[DFT (r2SCAN)] O13Ti8 in P-1, no. 2: formation energy per atom = -3.20 eV per atom
[r²SCAN+rVV10] Cd2Pb2As3P in C2: formation energy per atom = -0.01 eV per atom
[DFT (r2SCAN)] LuN8Ti7 in Fm-3m, no. 225: formation energy per atom = -1.90 eV per atom
[r²SCAN+rVV10] CdBeTe2 in I-42d: formation energy per atom = -0.47 eV per atom